r2SCAN+U gives Cu2PdF6 (space group C2/c) an average QTAIM charge of Cu of 1.41 e, an average QTAIM charge of Pd of 1.20 e and an average QTAIM charge of F of -0.67 e.